Formula  Space group  Theory  Remark  Result
Ga2Al2Te3S3  Cm  rSCAN  doubtful: it includes the strain energy of another functional's geometry  excess enthalpy over a mechanical mixture of Cmc21 GaAlS3 and Cmc21 GaAlTe3 47.74 meV atom⁻¹
tetragonal Al1 Co2 Ge5 Ni4  I4/mmm  r2SCAN+rVV10  -  net magnetization 0.15 Bohr magnetons per atom